Calculated properties

DFT (PBEsol) run on tetragonal ScGaN2 (P4/mmm, no. 123) finished: total energy with respect to the Fd-3m-ordered phase = 53.15 meV per atom